First-principles data

compound & symmetry & system & theory & remark & result \\
\hline
Li2BeGeSe4 & I-4 & - & r2SCAN+D3(BJ) & - & electron effective mass m* 0.71 m0 \\
cubic NaRa$_2$O$_6$I & Fm$\bar{3}$m & - & HSE06 & without LO-TO splitting & maximum zone-center phonon frequency (no LO-TO splitting) 727 cm⁻¹ \\
orthorhombic CsAuF$_4$ (cesium tetrafluoroaurate) & Immm & - & optB88-vdW & doubtful: it includes the strain energy of another functional's geometry & ΔH$_f$ -1.93 eV atom⁻¹ \\
cubic MgYPt$_2$ & Fm$\bar{3}$m & - & PET-OMAD-S (machine-learned potential) & - & bulk modulus 115 GPa \\
NaLiSe & P42/mmc & - & TPSS & - & V/N 22.8 Å³ per atom \\
cubic BN (boron nitride) & F$\bar{4}$3m & (111)-plane biaxial strain: +1%, cell clamped out of plane & BLYP+D3(BJ) & - & energy difference ΔE with respect to the unstrained lattice 3.942 meV atom⁻¹; mean in-plane stress (negative in compression) 10.18 GPa \\
cubic Ba$_3$AlO & Pm$\bar{3}$m & lattice parameters set to Ca$_3$AlO values & TM & - & average DOS within approximately ±0.2 eV of the Fermi level 0.766 states/eV per atom \\
wurtzite-stannite MgCu$_2$SiS$_4$ & - & under biaxial strain of -1.2% in the (010) plane & r²SCAN & - & static dielectric constant ε$_0$ 8.0 \\
tetragonal PtAgCu$_2$ & I4/mmm & - & r2SCAN+D3(BJ) & - & average DOS within approximately ±0.2 eV of the Fermi level 0.251 states/eV per atom; mean Fermi speed 9.505 10⁵ m/s; ħω_p (directional average) 6.664 eV; unscreened plasma energy in the basal plane 6.288 eV; c-axis Drude plasma frequency 7.359 eV; bulk resistivity × MFP, directional mean 10.75 10⁻¹⁶ Ω m² \\
trigonal CaTlO$_6$I & P312 & - & LDA & doubtful & orientationally averaged effective hole mass (harmonic average) 5.150 m0 \\
HfW2SiC4 & P3m1 & - & r²SCAN & - & ρ$_{calc}$ 9.933 g/cm3; mean NN distance 1.999 Å; length of lattice vector a 3.355 Å; c 10.67 Å; ⟨d⟩ from the W site to its 4 NNs 2.026 Å \\
tetragonal ordered Hf$_{0.5}$Ti$_{1.5}$Ge & I4mm & - & optB88-vdW & - & average DOS within approximately ±0.2 eV of the Fermi level 0.975 states/eV per atom \\
TlVF6 & R-3m & on the lattice of TlTaF6 & DD-RSH-CAM & - & calculated E$_g$^dir 6.233 eV \\
tetragonal ZrVSi & P4/nmm & lattice parameters set to NbVSi values & r²SCAN & - & mean NN distance 2.528 Å; ⟨d⟩ from the Zr site to its 5 NNs 2.654 Å \\
GeSi5 & Imm2 & at 6 GPa & HSE06 & - & calculated E$_g$^dir 1.580 eV \\
monoclinic ordered CaGeTe$_{1.5}$Se$_{0.5}$ & Pm & - & r²SCAN & - & V/N 28.7 Å³ per atom \\
triclinic MgBiSbF$_{12}$ & P1 & under biaxial strain of +1.5% in the (001) plane & HSE06+D3(BJ) & without LO-TO splitting & maximum zone-center phonon frequency (no LO-TO splitting) 707 cm⁻¹ \\
orthorhombic ordered Ba$_{0.5}$Ca$_{0.5}$Cu$_2$Si$_2$ & Cmmm & lattice parameters set to BaCaAu$_4$Si$_4$ values & HSE06 & - & average DOS within approximately ±0.2 eV of the Fermi level 0.307 states/eV per atom \\
tetragonal LaLuScAu$_3$ & I4/mmm & - & r²SCAN & - & V/N 22.3 Å³ per atom \\
Pb4SSe2Te & P4/mmm & -0.5% biaxial strain in the (001) plane & r²SCAN & - & length of lattice vector a 4.388 Å; c 12.45 Å; ρ$_{calc}$ 7.941 g/cm3; mean NN distance 3.033 Å; shortest center-to-vertex distance in the Te coordination polyhedron 3.103 Å; largest Te–ligand distance in the first coordination shell 3.270 Å \\
tetragonal WMnIrRh & I$\bar{4}$m2 & - & PET-OMat-S (machine-learned potential) & not the ground state & lowest optical phonon frequency at Γ (imaginary shown as negative) 123.8 cm⁻¹ \\
CaMgHf2O6 & Imm2 & - & HSE06 & doubtful: it includes the strain energy of another functional's geometry & ΔH$_f$ -3.38 eV atom⁻¹ \\
triclinic ordered BaSrTiTe$_{3.5}$Se$_{0.5}$ & P1 & - & MACE-MPA-0+D3(BJ) (machine-learned potential) & without LO-TO splitting & maximum zone-center phonon frequency (no LO-TO splitting) 322 cm⁻¹ \\
cubic Cs$_3$SO$_4$F & P$\bar{4}$3m & - & SevenNet-0 (machine-learned potential) & - & V/N 23.8 Å³ per atom \\
tetragonal TaVPt$_2$Al$_2$ & P$\bar{4}$m2 & - & MACE-MPA-0 (machine-learned potential) & - & elastic stiffness c44 34.59 GPa; Poisson's ratio (Voigt–Reuss–Hill average) 0.395; longitudinal sound speed in the polycrystalline material 4.267 km s⁻¹; speed of sound (shear waves, polycrystal) 1.776 km s⁻¹; θ$_D$ from elastic constants 229.0 K \\
monoclinic CsK$_2$InCl$_4$ & P2/m & - & PBEsol & doubtful & orientationally averaged effective hole mass (harmonic average) 2.523 m0 \\
LaGaAl3 & I4mm & - & PET-MAD-S 1.6 (machine-learned potential) & - & V/N 20.4 Å³ per atom \\
triclinic ZnGaAlSe$_3$Te & P1 & - & PBEsol & - & electron effective mass m* 0.16 m0 \\
orthorhombic Y$_4$AsBiSb$_2$ & Cmmm & - & HSE06 & - & V/N 28.7 Å³ per atom \\
rhombohedral ScFeO$_3$ & R$\bar{3}$c & - & CHGNet 0.3.0 (machine-learned potential) & - & V/N 11.0 Å³ per atom \\
CoPt2Ni & P2/m & +1.2% biaxial strain in the (001) plane & r²SCAN & - & V/N 13.7 Å³ per atom \\
orthorhombic Sc$_3$CuGa$_2$AlGe$_2$ & Amm2 & - & PBEsol & - & bulk resistivity at room temperature 34.7 uOhm cm \\